{"formula": "BaCdOSe", "sg": "Cmcm", "xc": "PBE", "density [g/cm³]": 5.977, "mean NN distance [Å]": 2.505, "unit-cell edge length a [Å]": 4.273, "length of lattice vector b [Å]": 13.92, "c lattice constant [Å]": 6.441, "mean bond length between the Cd site and its 2 nearest neighbours [Å]": 2.223}
{"formula": "wurtzite ZnS", "sg": "P63mc", "case": "started as wurtzite", "xc": "PBEsol", "density [g/cm³]": 4.203, "mean NN distance [Å]": 2.320, "unit-cell edge length a [Å]": 3.784, "c lattice constant [Å]": 6.210, "shortest interatomic distance involving Zn [Å]": 2.320, "experiment": "density = 4.09 g/cm³ (wurtzite 2H, X-ray density), a = 3.814, c = 6.258 Å (wurtzite, 298 K)"}
{"formula": "V2CrO6", "sg": "I-42m", "xc": "PBE", "density [g/cm³]": 4.483, "mean NN distance [Å]": 1.832, "unit-cell edge length a [Å]": 3.686, "c lattice constant [Å]": 13.62, "mean bond length between the V site and its 6 nearest neighbours [Å]": 2.006}
{"formula": "hexagonal gallium monosulfide", "xc": "PBE+D3(BJ)", "density [g/cm³]": 3.879, "mean NN distance [Å]": 2.355, "unit-cell edge length a [Å]": 3.607, "c lattice constant [Å]": 15.47, "mean bond length between the S site and its 3 nearest neighbours [Å]": 2.355, "experiment": "density = 3910 kg/m³, or 3.91 g/cm³, a = 3.585, c = 15.5 Å (hP8)"}
{"formula": "W4BTe", "sg": "I-4m2", "xc": "PBE", "density [g/cm³]": 13.89, "mean NN distance [Å]": 2.343, "unit-cell edge length a [Å]": 5.202, "c lattice constant [Å]": 7.718, "mean bond length between the Te site and its 6 nearest neighbours [Å]": 2.634}
{"formula": "C (carbon)", "sg": "R-3", "xc": "PBEsol", "density [g/cm³]": 3.610, "mean NN distance [Å]": 1.494, "unit-cell edge length a [Å]": 6.313, "c lattice constant [Å]": 3.842, "mean bond length between the C site and its 4 nearest neighbours [Å]": 1.578, "experiment": "C (phase not stated): density = 3.5 g/cm³ (293 K, higher of two allotrope values)"}
{"formula": "CuAlOSe", "sg": "Pmm2", "xc": "PBE+D3(BJ)", "density [g/cm³]": 4.176, "mean NN distance [Å]": 2.035, "unit-cell edge length a [Å]": 2.921, "length of lattice vector b [Å]": 4.020, "c lattice constant [Å]": 6.281, "mean bond length between the Cu site and its 4 nearest neighbours [Å]": 2.547}
{"formula": "CoAgGa", "sg": "P3m1", "case": "AFM stacking of FM (10-10) layers", "xc": "PBE", "density [g/cm³]": 8.828, "mean NN distance [Å]": 2.549}